[PBEsol+D3(BJ)] Ga2PSb (P3m1): density of states within about 0.2 eV of the Fermi energy = 0.060 states/eV per atom
[GGA-PBE] S2SnTaTe2, 2D form: density of states within about 0.2 eV of the Fermi energy = 0.349 states/eV per atom
[DFT-LDA] CoPtSi2 (Pmc2_1): density of states within about 0.2 eV of the Fermi energy = 0.236 states/eV per atom
[DFT-LDA] CoMo (P4/mmm) (remark: doubtful): density of states within about 0.2 eV of the Fermi energy = 0.626 states/eV per atom